Rh₂CuPb (Fm3̄m) by PET-MAD-S 1.6 (machine-learned potential) => lowest zone-center optical phonon frequency (negative if imaginary) 140.3 cm⁻¹
TiMnCoSn (F4̄3m), (001)-plane biaxial strain: +3%, cell clamped out of plane by HISS => lowest zone-center optical phonon frequency (negative if imaginary) 210.0 cm⁻¹
ScCo4Au (F-43m) by DFT (PBEsol) => lowest zone-center optical phonon frequency (negative if imaginary) 115.5 cm⁻¹
In₃Al₃Sb₅As (P3m1) by DFT (PBEsol) => lowest zone-center optical phonon frequency (negative if imaginary) 24.05 cm⁻¹, average κL at room temperature 9.160 W m⁻¹ K⁻¹, phonon thermal conductivity perpendicular to the c-axis at room temperature 10.97 W m⁻¹ K⁻¹, average κL at room temperature (isotopically pure) 9.226 W m⁻¹ K⁻¹
B₄P₂AsSb (P3m1) by GFN1-xTB (tight binding) => lowest zone-center optical phonon frequency (negative if imaginary) 83.68 cm⁻¹
BeAg₂SnTe₄ (I4̄2m), [100], [001] shear strain component = +0.75% by DFT (PBEsol) => lowest zone-center optical phonon frequency (negative if imaginary) 37.23 cm⁻¹
Ga₅Sb₃Se₃ (Pmm2) by PET-OMAD-S (machine-learned potential) => lowest zone-center optical phonon frequency (negative if imaginary) 34.59 cm⁻¹, average κL at room temperature 3.218 W m⁻¹ K⁻¹, average κL at room temperature (isotopically pure) 3.258 W m⁻¹ K⁻¹
In₂NP (P3m1) by SevenNet-0+D3(BJ) (machine-learned potential) => lowest zone-center optical phonon frequency (negative if imaginary) 20.71 cm⁻¹
TiSe2Br2 (C2/m) by r2SCAN+D3(BJ) => lowest zone-center optical phonon frequency (negative if imaginary) 59.45 cm⁻¹
RbBrF6 (R-3m), +1.5% biaxial strain in the (10-10) plane by PET-OMat-S (machine-learned potential) => lowest zone-center optical phonon frequency (negative if imaginary) -64.70 cm⁻¹
LaAgIn₂ (R3m) by HSE06 hybrid DFT => lowest zone-center optical phonon frequency (negative if imaginary) 80.26 cm⁻¹
Au₄Pd₃ (I4/mmm), fixed Au₄Cu₃ cell by SevenNet-l3i5 (machine-learned potential) => lowest zone-center optical phonon frequency (negative if imaginary) 61.23 cm⁻¹
ordered Si₀.₂₅Ge₀.₇₅ (R3m), +3% biaxial strain parallel to (0001) by r2SCAN meta-GGA => lowest zone-center optical phonon frequency (negative if imaginary) 58.54 cm⁻¹
Ba3Lu2O7 (I4/mmm), at 12 GPa by PET-MAD-S 1.6 (machine-learned potential) => lowest zone-center optical phonon frequency (negative if imaginary) 61.55 cm⁻¹
LuCoH₆ (R3̄m), fixed LaCoH₆ cell by GAM => lowest zone-center optical phonon frequency (negative if imaginary) -317.3 cm⁻¹, mean high-frequency relative permittivity 7.686, long-wavelength index of refraction (isotropic average) 2.772, optical birefringence (extraordinary minus ordinary) 0.186
hexagonal GeO₂ by rigid-ion Morse (force field) => lowest zone-center optical phonon frequency (negative if imaginary) 102.8 cm⁻¹
TiNbMoSi (P4mm) by PET-OMat-S (machine-learned potential) => lowest zone-center optical phonon frequency (negative if imaginary) 151.9 cm⁻¹
CuAsSe (P3̄m1) by PET-MAD-S 1.6 (machine-learned potential) => lowest zone-center optical phonon frequency (negative if imaginary) 41.16 cm⁻¹
AuCu₃Li₄ (P4/mmm) by DFT (PBEsol) => lowest zone-center optical phonon frequency (negative if imaginary) 74.68 cm⁻¹
Mg₄ZnSe₂Te₃ (R3m) by DFT (PBEsol) => lowest zone-center optical phonon frequency (negative if imaginary) 23.70 cm⁻¹
RuGe2 (Pnnm) by HSE06 hybrid DFT => lowest zone-center optical phonon frequency (negative if imaginary) -79.49 cm⁻¹
LaH2I (R-3m) by HSE06+D3(BJ) => lowest zone-center optical phonon frequency (negative if imaginary) 39.06 cm⁻¹
CaTi2Au3 (P4/mmm) by SevenNet-0 (machine-learned potential) => lowest zone-center optical phonon frequency (negative if imaginary) 34.76 cm⁻¹
MgAg2Cu (I4/mmm), +2.4% biaxial strain in the (110) plane by PET-OMAD-S (machine-learned potential) => lowest zone-center optical phonon frequency (negative if imaginary) 79.23 cm⁻¹
Hf₂Ta₂CN₃ (P4mm) by HSE06 hybrid DFT => lowest zone-center optical phonon frequency (negative if imaginary) 103.2 cm⁻¹
NaBiHf₂O₆ (Imm2), +2% axial strain along [001] at fixed cross-section by DFT (PBEsol) => lowest zone-center optical phonon frequency (negative if imaginary) -26.57 cm⁻¹
VRuF₆ (R3̄) by r2SCAN meta-GGA (remark: doubtful: the result may have an error that comes from the set-up or the analysis) => lowest zone-center optical phonon frequency (negative if imaginary) -1192 cm⁻¹
NiPtCu₈ (P4/m), +0.8% biaxial strain parallel to (001) by r2SCAN meta-GGA => lowest zone-center optical phonon frequency (negative if imaginary) 111.2 cm⁻¹
BaLaAgS₃ (Cmcm) by r2SCAN meta-GGA => lowest zone-center optical phonon frequency (negative if imaginary) 48.26 cm⁻¹
SOF2 (P1) by DFT-LDA => lowest zone-center optical phonon frequency (negative if imaginary) 112.2 cm⁻¹
Zr₂Ti₃MoC₆ (P4/mmm) by DFT (PBEsol) => lowest zone-center optical phonon frequency (negative if imaginary) 113.8 cm⁻¹
AgInGeO₄ (I4̄) by DFT (PBEsol) => lowest zone-center optical phonon frequency (negative if imaginary) 44.41 cm⁻¹